Computed values

We ran ωB97M-V/SMD//B3LYP-D4 on the transition state in the aqueous oxidation of the Ge-H bond of Ge(GeH3)2(OH)-H (a cluster model of germanium) by HO2⁻ (3 further explicit waters, etchant at 1 mol/L, one-step oxidation; at this point: Ge-O forms, H-O forms, Ge-H breaks, O-O breaks and H transfer) (remark: probably too high, as this functional overestimates saddles with a long O-O bond) and found that its Ge-H WBO (bond to leaving group) is 0.63, its intrinsic atomic orbital (IAO) charge on the Ge center is 0.73 e, its IAO-derived partial atomic charge on the H being displaced is -0.04 e and its Wiberg index of the developing Ge···O bond is 0.42.